Simulation summary

- amorphous-phase InGaZnO4, Zn atom (bonded to 4 O; 3.69 Å from the defect) at an O vacancy (charge +2; the missing O was bonded to 1 Ga and 2 Zn; nearest metals Zn at 1.9 Å, Ga at 2.1 Å, Zn at 2.6 Å, Zn at 2.8 Å and Zn at 3.3 Å): r²SCAN (remark: such values missed their lab check; a learned potential made the glass) ⁶⁷Zn C_Q 36.5 MHz, asymmetry parameter η of the electric field gradient tensor 0.42
- F-43m GaAs containing 3.4×10²⁰ cm⁻³ of Ge_Ga defects (1.56% of Ga sites), periodic array of neutral dopants, at the undoped r2SCAN lattice, no spin-orbit coupling: LAK on r2SCAN geometries (remark: not checked against measurements; the conduction band edge is ill-defined) energy shift on doping of the lowest component of the split conduction band minimum -0.206 eV, Bloch spectral weight of the lowest-lying level of the split CB edge 48 %, energy of the second-lowest split conduction-band-edge level in the doped crystal relative to the undoped edge 0.081 eV, spectral weight carried by the second-lowest level arising from the conduction-band-edge splitting 49 %
- amorphous In-Ga-Zn oxide (In:Ga:Zn = 1:1:4), O atom (bonded to 1 In and 3 Zn; 3.00 Å from the defect) at an O vacancy holding one H (charge +1; as H on metal; the missing O was bonded to 4 Zn; nearest metals Zn at 1.9 Å, Zn at 2.1 Å, Zn at 2.4 Å, Zn at 2.8 Å and Zn at 2.9 Å): LAK on r2SCAN geometries (remark: such values missed their lab check; a learned potential made the glass) C_Q (e²qQ/h) of ¹⁷O -3.12 MHz
- bare (100)-oriented copper surface, ordered monolayer of the thiol C18H38S (R-SH → RS* + ½ H2, R = octadecyl), 3.94 molecules per nm², 1 per cell: r2SCAN+rVV10 on rev-vdW-DF2 geometries (remark: this kind of calculation missed its lab check; without the metal adatoms that real thiolates bind; such changes were mostly too negative) coating-induced work function change -1.55 eV